We ran PBE on GaNbCGe (space group P3m1) and found that its density is 5.866 g/cm³, its mean distance to the nearest neighbour is 2.215 Å, its lattice constant a is 3.351 Å, its lattice constant c is 14.40 Å and its mean distance from the Nb site to its first shell of neighbours is 2.049 Å.